Calculated properties

r²SCAN predicts that SmRbO2 (space group R-3m) (at T = 300 K) has a Λ_median of heat-carrying phonons of 15 nm, a median vg of heat-carrying phonons of 2.5 km/s and a median lifetime of heat-carrying phonons of 7.6 ps.
r2SCAN+rVV10 predicts that Mo3WS8 (space group P-6m2) (at T = 300 K) has a Λ_median of heat-carrying phonons of 220 nm, a median vg of heat-carrying phonons of 3.4 km/s and a median lifetime of heat-carrying phonons of 49 ps.
r2SCAN+rVV10 gives GeP2S6 (space group R3) (at 300 K) a Λ_median of heat-carrying phonons of 76 nm, a median vg of heat-carrying phonons of 3.2 km/s and a median lifetime of heat-carrying phonons of 21 ps.
r2SCAN+U gives CrAlInF6 (space group C2) (at T = 300 K) a Λ_median of heat-carrying phonons of 1.4 nm, a median vg of heat-carrying phonons of 1.6 km/s and a median lifetime of heat-carrying phonons of 1.0 ps.
r²SCAN gives BaThP2O8 (space group C2/c) (at T = 600 K) a Λ_median of heat-carrying phonons of 3.1 nm, a median vg of heat-carrying phonons of 2.0 km/s and a median lifetime of heat-carrying phonons of 1.7 ps.
r2SCAN+rVV10 predicts that SrPo (space group Fm-3m) (at 300 K) has a Λ_median of heat-carrying phonons of 33 nm, a median vg of heat-carrying phonons of 1.5 km/s and a median lifetime of heat-carrying phonons of 20 ps.
r2SCAN+rVV10 gives SnAl2BaS6 (space group C2/c) (at T = 600 K) a Λ_median of heat-carrying phonons of 20 nm, a median vg of heat-carrying phonons of 2.5 km/s and a median lifetime of heat-carrying phonons of 7.4 ps.
r2SCAN+rVV10 gives ScBr3 (scandium tribromide) (space group R-3) (at T = 300 K) a Λ_median of heat-carrying phonons of 16 nm, a median vg of heat-carrying phonons of 1.6 km/s and a median lifetime of heat-carrying phonons of 9.3 ps.